Computed values

TM gives SnPt2SSe5 in P3m1 (+2% biaxial strain in the (0001) plane) a computed electronic band gap of 0.00 eV.

TASK predicts that ordered In0.5Ga0.5B2As3 in Cm (-2% uniaxial strain along [001]) has a computed electronic band gap of 0.71 eV.

hybrid DFT (HSE06) predicts that LaPtSnSi in Cmcm has a computed electronic band gap of 0.00 eV.

DFT (PBEsol) gives Cu4FeSi2S7 in C2 (remark: not the ground state; doubtful: the gap is so narrow that the bands may be crossed or inverted) a computed electronic band gap of 0.09 eV.

hybrid DFT (HSE06) predicts that Ti7W6O30 in P3 has a computed electronic band gap of 0.00 eV.

TPSSh predicts that YTeF in P6_3/mmc has a computed electronic band gap of 1.07 eV.

MN12-SX predicts that YbCo2Ga2 in I4/mmm (-1% biaxial strain in the (001) plane) (remark: 4f levels left out) has a computed electronic band gap of 0.00 eV.

hybrid DFT (HSE06) gives Al3In3P2N3Sb in Pmm2 (+1% biaxial strain in the (100) plane, other dimensions held) a computed electronic band gap of 0.00 eV.

hybrid DFT (HSE06) predicts that ordered Cd0.6Zn0.4Se0.6Te0.4 in Cm (-2.25% uniaxial strain along [100], other dimensions held) has a computed electronic band gap of 1.45 eV.

r2SCAN+rVV10 gives C14H6Mn2O6 in P-1 (at 1.5 GPa) a computed electronic band gap of 2.72 eV.

r2SCAN+rVV10 predicts that L10 PtFe (+1.6% biaxial strain in the (001) plane, other dimensions held) (remark: not the ground state) has a computed electronic band gap of 0.00 eV.

HSE12 predicts that Eu2Pd2Ag in C2/c has a computed electronic band gap of 0.00 eV.